DFT results

Calculations on a neutral Te atom on Ge's site in Cl-covered Ge(110) (slab model with a 1.36 nm² lateral cell) with rev-vdW-DF2//r2SCAN+rVV10 (remark: r2SCAN+rVV10 missed its lab check; includes the strain of a crowded layer) yield a ΔE_seg(L6→L1, the top layer), negative for favourable segregation of -1.60 eV, a ΔE_seg(L6→L3), negative for favourable segregation of -0.76 eV, an E_seg(6→4), negative = favourable of -0.26 eV and a segregation energy from layer 6 to the outermost layer, with the receiving site's Cl lost to the gas phase as ½ Cl₂ (negative values favour segregation) of -0.62 eV.
Calculations on cyclo[C(CH2)CHCHCHCH] adsorbed on Ir(100) with rev-vdW-DF2 (remark: this method missed its lab check on binding energies) yield an adsorption free energy in the harmonic approximation at 200 °C and 10 Pa of -2.89 eV, an adsorption free energy in the harmonic approximation at 300 °C and 10 Pa of -2.60 eV and an adsorption free energy in the harmonic approximation at 400 °C and 10 Pa of -2.30 eV.
Calculations on a Zn atom (with a share of the trapped electrons; neighbours O at 2.05, 2.06 and 2.14 Å; nearest metal Zn at 2.42 Å; 3.67 Å from the defect) at interstitial H (charge -1; as a hydroxyl; nearest metals Zn at 2.3 Å, Zn at 2.3 Å, Zn at 2.4 Å, Zn at 2.6 Å and Zn at 2.9 Å) in amorphous Ga-Zn mixed oxide with a molar Ga-to-Zn ratio of 1:5 with HSE06 on r2SCAN geometries (remark: such values missed their lab check; a learned potential made the glass; it may ionize in a larger cell; metals trap two of the electrons, and in HSE06 such forms are almost never as stable as charge +1; includes a lasting rearrangement of the glass) yield a nuclear quadrupole coupling constant C_Q of ⁶⁷Zn of 35.1 MHz and an asymmetry parameter of the nuclear quadrupole interaction of 0.04.
Calculations on the (Hf_{Si} + Al_{Si}) complex in beta-Si₃N₄ (charge 0, spin 1/2, about Cs symmetry, nucleus: N with 1 Si at 1.72 Å, 1 Al at 1.86 Å and 1 Hf at 2.02 Å, with the most spin) with HSE06 yield a principal component of A(¹⁴N) with the smallest absolute value of -13.1 MHz, an intermediate-magnitude principal value of the ¹⁴N hyperfine tensor of -13.6 MHz, a principal ¹⁴N hyperfine coupling constant of largest magnitude of 86.7 MHz and a core-polarization contribution to the ¹⁴N isotropic hyperfine coupling constant of -33.1 MHz.
Calculations on the point defect Cu_{Al} in rhombohedral perovskite LaAlO₃ (total magnetic moment 1 μB for q = -1 and 0 μB for q = -2) with HISS (remark: such values missed their lab check) yield an optical ionization energy (vertical) for electron detrapping from charge -2 of 2.53 eV and a vertical photoluminescence energy for hole capture at charge -2 of 3.63 eV.
Calculations on the reaction SiH4* → SiH3* + H* on Co/Si-terminated CoSi(100) precovered with 3.4 CO per nm² (1.17 nm² cell) with harmonic transition-state theory on RPBE//rev-vdW-DF2 yield a common logarithm of the rate constant of the back reaction in s⁻¹ per site, at 300 °C and unit coverages of 10.1 and a log10 of the unblocked reaction probability per gas-surface encounter at 300 °C (no blocking by the layer) of -0.1.
With HSE06, we obtain for Mo on Sn's site in rutile SnO2 (space group P42/mnm) (in its lowest form at each charge) (remark: the supercell may bias an open shell's anisotropy; not checked against measurements) a change in formation energy per unit tensile biaxial strain in the (001) plane for charge state +1 with the Fermi level at the valence band maximum of 93 meV/% and a dE_f/dε (uniaxial stress ∥ [100], tensile ε > 0, q = +1, EF = E_VBM) of 19 meV/%.
Calculations on RuOF₄ on Zn-precovered Ru(0001) (15.7 Zn/nm²) (slab area 1.02 × 10⁻¹⁴ cm² per cell) with rev-vdW-DF2 (remark: this method missed its lab check on clean surfaces; an adsorbed state may be short-lived; it binds differently on the clean surface) yield an adsorption energy relative to that on the clean surface (positive = destabilized) of 1.81 eV.
Calculations on the (Hᵢ + Li_{Ga}) complex in wurtzite GaN (q = -1) with r2SCAN yield a Bader effective charge of an individual N atom at a distance of 1.9 Å from the defect center of -1.49 e, an average Bader charge of 3 N atoms 2.1 Å from the defect center of -1.67 e, an average Bader charge of 3 Ga atoms 3.1 Å from the defect center of 1.62 e, an average Bader charge of 5 Ga atoms 3.2 Å from the defect center of 1.61 e, an average Bader charge of 3 Ga atoms 3.4 Å from the defect center of 1.59 e and a Bader effective charge of an individual N atom at a distance of 3.4 Å from the defect center of -1.63 e.
Calculations on polar orthorhombic (Pca21) HfO₂ with N on 1.56% of the anion sites and F on 1.56% of the anion sites (Hf₃₂O₆₂NF cell at zero stress, coherent polarization reversal in which polar layers become spacers and vice versa) with r2SCAN+rVV10 yield an average anion displacement relative to the cations of 0.566 Å and an average effective charge carried by an anion during switching of -1.94 e.
Calculations on an Mg atom dissolved interstitially in amorphous Ru₈₀P₂₀ (starting positions at the largest voids, after relaxation, mean over sites) with RPBE on r2SCAN geometries (remark: not checked against measurements; a learned potential made the glass) yield a heat of solution relative to bulk Mg of 0.51 eV.
With RPBE//r2SCAN+rVV10, we obtain for the reaction Sc(CO)2* + 3 F* → Sc vacancy + ScF3(CO)2(g) at a top Sc atom (originally bonded to 6 F) on sixfold-coordinated site on ScF₃(100) (periodic surface cell, 1.62 nm² in area) (remark: not checked against measurements; a state may be metastable; includes a rearrangement of the surface; the vacancy's form may be peculiar to r2SCAN+rVV10) an E_des of the etch product of 1.31 eV.
With r2SCAN+rVV10, we obtain for initially clean amorphous Al₂O₃ with 2.7 O atoms per nm² replaced by S (periodic surface cell, 1.11 nm² in area) (remark: a rebuilt layer, which a real surface needn't reach; one patch of a glass that a learned potential made) a pre-modification mean Bader charge of surface Al that becomes bonded to 1 added S of 2.58 e, a mean Bader charge of surface Al bonded to 1 added S, after modification of 2.52 e, a pre-modification average Al–O back-bond distance (bonds that remain unbroken) at surface Al sites that bind 1 added S of 1.812 Å and an average backbond length to O after the modification for surface Al bound to 1 of the added S (intact backbonds only) of 1.802 Å.
Calculations on the point defect Bᵢ in CoSi₂ (space group #225) (B kicks out one Co and occupies its site, B₂H₆ and H₂ partial pressures of 1 bar each, neglecting compound formation) with r2SCAN+rVV10 on rescaled r2SCAN geometries (remark: not checked against measurements; the lowest interstitial has a host atom off its site, which may take a high barrier to reach; in the undisturbed crystal it would dissolve less, bind to vacancies much more strongly and perhaps move faster; beyond the dilute limit, so only a formal value) yield a log10 of the boron solubility (atoms per host atom) at 100 °C of -1.0, a log10 of the boron solubility (atoms per host atom) at 400 °C of 2.1 and a log10 of the boron solubility (atoms per host atom) at 800 °C of 3.7.
Calculations on an O atom (bonded to 2 In and 1 Ga; 3.21 Å from the defect) at an O vacancy (charge 0; the missing O was bonded to 1 In and 2 Ga; nearest metals Ga at 1.5 Å, In at 2.1 Å, Ga at 2.1 Å, In at 3.0 Å and In at 3.5 Å) in amorphous In-Ga oxide (In:Ga = 2:1) with r2SCAN (remark: such values missed their lab check; a learned potential made the glass) yield a NQCC C_Q for ¹⁷O of 5.28 MHz and an asymmetry parameter of the nuclear quadrupole interaction of 0.46.
Calculations on the reaction SiH3CH3(g) → SiH3* + CH3* (dissociative adsorption) at the two atoms of one dimer (bare Ge and bare Ge) on otherwise Cl-covered Ge(001)-2×1 (2.56 nm² cell) with rev-vdW-DF2//r2SCAN+rVV10 (remark: r2SCAN+rVV10 missed its lab check on barriers; a higher saddle may lie on the way) yield an energy barrier measured from the adsorbed state of 1.73 eV, a transition-state energy relative to the separated reactants of 0.90 eV and an Ea,rev of 2.30 eV.